Calculated properties

## B2 LuIr, +0.5% biaxial strain parallel to (001)
r²SCAN results
remark: doubtful
density of states within about 0.2 eV of the Fermi level: 0.184 states/eV per atom
mean Fermi velocity: 2.351 10⁵ m/s

## ordered Ge$_{0.25}$Si$_{0.75}$C in Pm
GGA-PBEsol results
density of states within about 0.2 eV of the Fermi level: 0.267 states/eV per atom

## PtNi$_3$Cu$_2$Al$_4$ in P3m1
r²SCAN results
density of states within about 0.2 eV of the Fermi level: 0.495 states/eV per atom

## CaMnPb in P4/nmm
WC+SOC results
remark: not the ground state
density of states within about 0.2 eV of the Fermi level: 0.840 states/eV per atom
largest spin moment on one atom: 3.626 μB